First-principles data

## SmTaO4 (P2/c), (010) surface
the study of adsorption in HSE06 (starting from r2SCAN's structures) results
OH adsorption energy (HSE06): 2.05 eV

## (010)-oriented As2Mo2O12Sr surface (P21/c, No. 14)
the study of adsorption in HSE06 (starting from r2SCAN's structures) results
OH adsorption energy (HSE06): 2.01 eV

## (201)-oriented Ni3O4 surface (Cmmm, No. 65)
the study of adsorption in HSE06 (starting from r2SCAN's structures) results
OH adsorption energy (HSE06): 1.89 eV

## (110)-oriented zircon LuO4V surface
the study of adsorption in HSE06 (starting from r2SCAN's structures) results
OH adsorption energy (HSE06): 2.09 eV

## LaCrO3 (Pnma), (121) surface
the study of adsorption in HSE06 (starting from r2SCAN's structures) results
OH adsorption energy (HSE06): -0.04 eV

## (100)-oriented GeO3Tl2 surface (Cmc21, No. 36)
the study of adsorption in HSE06 (starting from r2SCAN's structures) results
OH adsorption energy (HSE06): 2.04 eV

## (110)-oriented lanarkite-type MoO5Pb2 surface
the study of adsorption in HSE06 (starting from r2SCAN's structures) results
OH adsorption energy (HSE06): 1.93 eV

## (110)-oriented orthorhombic La2O7Ti2 surface (Cmc21, No. 36)
the study of adsorption in HSE06 (starting from r2SCAN's structures) results
OH adsorption energy (HSE06): 1.915 eV

## ilmenite-type ZnSnO3 (R-3), (0001) surface, slab: large
the study of adsorption in HSE06 (starting from r2SCAN's structures) results
OH adsorption energy (HSE06): 2.43 eV

## (100)-oriented BiPdSe surface (P213, No. 198)
the study of adsorption in HSE06 (starting from r2SCAN's structures) results
OH adsorption energy (HSE06): 0.72 eV
HSE06 adsorption energy of O: 2.24 eV
HSE06-calculated ΔE_O* − ΔE_OH*: 1.52 eV

## Hf2MoAl3 (R-3m), (02-21) surface
the study of adsorption in HSE06 (starting from r2SCAN's structures) results
OH adsorption energy (HSE06): -1.87 eV
HSE06 adsorption energy of Cl: -2.43 eV
HSE06-calculated ΔE_Cl* − ΔE_OH*: -0.56 eV

## jagüéite (Cu2Pd3Se4), (12-1) slab
the study of adsorption in HSE06 (starting from r2SCAN's structures) results
OH adsorption energy (HSE06): 0.12 eV
HSE06 adsorption energy of O: 2.14 eV
HSE06-calculated ΔE_O* − ΔE_OH*: 2.02 eV